{"compound": "Si–C bond cleavage by aqueous F⁻ in the low-k organosilicate cluster model SiF3-CH3", "system": "2 additional explicit water molecules, 1 M etchant, associative mechanism", "method": "PBE0-D3(BJ)/SMD//B3LYP-D4", "remark": "this method missed its lab check", "ΔG‡(25 °C, largest rise from reactants or any earlier minimum) [kJ/mol]": 125.7, "per-bond log10 TST rate (rate in s⁻¹) for 1 M etchant at T = 25 °C": -9.2}
{"compound": "low-density a-InGaZnO4 (ρ = 5.53 g/cm³)", "system": "In atom (neighbours O at 2.05, 2.07, 2.11 and 2.12 Å; nearest metal Zn at 3.09 Å; 2.28 Å from the defect) at an O vacancy (charge +1; the missing O was bonded to 1 In, 1 Ga and 2 Zn; nearest metals Ga at 1.8 Å, Zn at 2.0 Å, In at 2.3 Å, Zn at 2.6 Å and Ga at 3.5 Å)", "method": "HSE06 on r²SCAN geometries", "remark": "a learned potential made the glass; this form is never the stable one in HSE06", "s-like net spin within the atom's PAW radius [electrons]": 0.016, "p contribution to the atom's net spin in its projector augmented-wave (PAW) sphere [electrons]": 0.007, "d spin density integrated over the atom's PAW sphere [electrons]": 0.005}
{"compound": "an extra Au atom in hydrogenated amorphous silicon, with 10% H", "system": "mean over cells' lowest sites", "method": "HSE06 on r²SCAN geometries", "remark": "not checked against measurements; a learned potential made the glass", "(+1/-1) thermodynamic transition level above the valence band edge [eV]": 0.71}
{"compound": "Ni-doped polar orthorhombic ZrO2 (Pca2₁) with Ni on 3.12% of cation sites and charge-compensating vacancies on 1.56% of O sites", "system": "cell and ions relaxed to zero stress, single Zr31NiO63 SQS cell", "method": "r²SCAN+rVV10", "remark": "not checked against measurements", "unit-cell parameter a [Å]": 5.267, "b-axis lattice parameter [Å]": 5.057, "lattice constant c [Å]": 5.094}
{"compound": "the aqueous equilibrium [MnF2(H2O)4] + F⁻ ⇌ [MnF3(H2O)3]⁻ + H2O", "method": "ωB97M-V/SMD//B3LYP-D4 with 12 explicit outer waters", "remark": "this method missed its lab check; the method's mean absolute error on like measurements is 1.8 log units", "decadic logarithm of the complexation constant at 25 °C": -3.3, "Δ_rG° at 25 °C [kJ/mol]": 19.0}
{"compound": "bare (110) face of molybdenum", "system": "dicarbonyl(methylcyclopentadienyl)(nitrosyl)molybdenum adsorbed on a full inhibitor layer of acetic acid (bound by AcOH → C2H3O* + O* + ½ H2; 3.9 per nm²), less one molecule per cell,, slab cell with a surface area of 1.54 nm²", "method": "transition-state theory on optB88-vdW//r²SCAN+rVV10", "remark": "not checked against measurements; with estimated vibrations", "k_B T² d ln k_des/dT for molecular desorption at 250 °C [eV]": 2.43, "log10 k_des (k_des in s⁻¹) for desorption of the intact molecule at 150 °C": -7.6, "log10 k_des (k_des in s⁻¹) for desorption of the intact molecule at 250 °C": -2.0, "log10 k_des (k_des in s⁻¹) for desorption of the intact molecule at 350 °C": 1.7}
{"compound": "CH3CHC adsorbed on Mo/N-terminated β-Mo2N(001)", "method": "rev-vdW-DF2", "minimum bond length from adsorbed-species carbon to surface molybdenum [Å]": 2.19, "longest C-C bond length in the adsorbate [Å]": 1.51, "d(C–H) in the adsorbate [Å]": 1.10}
{"compound": "ferroelectric Pca2_1 Hf0.5Zr0.5O2(001) film sandwiched between W(110) electrodes under short-circuit conditions", "system": "8 cation planes thick, ordered alloy, bcc W strained to fit the film, abrupt single-domain model, polarization counted from cubic fluorite, with W in place of all the outermost cations and 1 O added for each outermost cation at its top interface, polarized away from the top interface", "method": "PBEsol on r²SCAN+rVV10 geometries", "remark": "not checked against measurements; the film became distorted at an interface", "ΔΦ_Bn (top interface, vs. stoichiometric interface) [eV]": 0.60}
{"compound": "m-ZrO2(-111) with 4.5 bridging OH nm⁻², after Br substitution of 1.5 OH nm⁻²", "system": "reaction OH(surface) + 1/2 Br2(g) → Br(surface) + 1/2 O2(g) + 1/2 H2(g), A = 1.33 nm² per surface cell", "method": "rev-vdW-DF2//r²SCAN+rVV10", "remark": "not checked against measurements", "cumulative average reaction energy up to this coverage, starting from zero [eV]": 1.34}
{"compound": "Pca21-phase Hf0.5Zr0.5O2 doped with 3.12% Al and 3.12% Ga (cation-site basis) and containing 1.56% compensating O vacancies (O-site basis)", "system": "cell and ions relaxed to zero stress, single Hf15Zr15AlGaO63 SQS cell", "method": "r2SCAN meta-GGA", "orientationally averaged static dielectric constant, clamped cell": 25.4, "clamped static relative permittivity along a (long axis)": 20.7, "κ along b (static, fixed strain)": 26.7, "low-frequency dielectric constant along [001], the polar axis, at constant strain": 28.9}
{"compound": "single K atom on suspended single-layer 1H-NbS2 with one V_S in the top face", "system": "adatom arriving from the upper side, at its relaxed position", "method": "rev-vdW-DF2", "remark": "the same calculation in r2SCAN+rVV10 missed its lab check", "height relative to the layer mid-plane (negative below) [Å]": 2.91}
{"compound": "orthorhombic Hf0.5Zr0.5O2(100) on amorphous SiO2", "system": "O atom (bonded to 1 Si at 1.60 Å and 1 Zr at 2.06 Å with an angle of 103°; 2.6 Å from the defect's centre; 0.9 Å into the amorphous SiO2 from the interface) at interstitial H (charge -1; 1.1 Å into the orthorhombic Hf0.5Zr0.5O2 from the interface) in a stack", "method": "HSE06 ΔSCF", "remark": "atoms' shifts narrowly missed their lab check; one small model of the interface; the alloy is an ordered stand-in", "O 1s chemical shift relative to the same atom in the absence of the defect [eV]": -0.25}
{"compound": "4H-SiC", "space_group": "P6_3mc, no. 186", "system": "tantalum on the carbon site (Ta_{C}), 2a site, CN = 4 (Si), d_avg = 1.89 Å", "method": "DD-RSH-CAM", "shortest Ta–C separation, defect charge +3 [Å]": 2.09, "off-center distance of the Ta dopant, charge state +3 [Å]": 1.39, "shortest Ta–C separation, defect charge +2 [Å]": 2.29, "off-center distance of the Ta dopant, charge state +2 [Å]": 0.95, "shortest Ta–Si separation, defect charge +1 [Å]": 2.29, "off-center distance of the Ta dopant, charge state +1 [Å]": 0.96}
{"compound": "adsorbate-free Ru (0001) facet", "system": "surface Ru atom (bonded to 9 Ru, and to In of the adsorbate; level with the adsorbate-free surface's top heavy atom; one of 3 alike) beside reacted InCl3 (split into ClIn (on Ru) and 2 × Cl (on Ru)), surface concentration Γ = 0.99 nm⁻²", "method": "RPBE ΔSCF on r²SCAN+rVV10 geometries", "remark": "its lab check passed, but had no case like this; other products may be lower", "Ru 3d5/2 core-electron binding energy (CEBE) from E_F on a scale anchored to one measured line [eV]": 279.62, "Ru 3d5/2 core-level shift with respect to the substrate line [eV]": -0.38}
{"compound": "p(2×2)-O/Ir(111) (0.25 ML, fcc hollow)", "system": "N atom (bonded to 2 C and Ti, and to Ir of the surface; one of 2 alike) of intact adsorbed Ti(NMe2)4, surface concentration Γ = 0.98 nm⁻²", "method": "PBEsol ΔSCF on r²SCAN+rVV10 geometries", "remark": "its lab check passed, but had no case like this; partly dissociated, with a bond stretched by over 18%", "N 1s core-electron binding energy (CEBE) from E_F on a scale anchored to one measured line [eV]": 397.94}
{"compound": "clean Si0.75Ge0.25(001)-2×1, strained to the lattice of Si (−1.0%)", "system": "reaction PH3(g) → PH2* + H* (dissociative adsorption) at the two atoms of one dimer (bare Ge and bare Ge), 2.36 nm² cell", "method": "RPBE//r²SCAN+rVV10", "remark": "r2SCAN+rVV10 missed its lab check on barriers; one random arrangement of the alloy", "E_TS − E(separated reactants) [eV]": 0.46, "barrier for the reverse reaction [eV]": 1.34}